Simulation summary

HfMoZrCN2 (space group Cmcm) by HSE06 (remark: doubtful: the cell and its end members may not have kept one structure) => mixing energy relative to Hf₂ZrCN₂ and Mo₂ZrCN₂ in the I4/mmm structure 0.846 meV atom⁻¹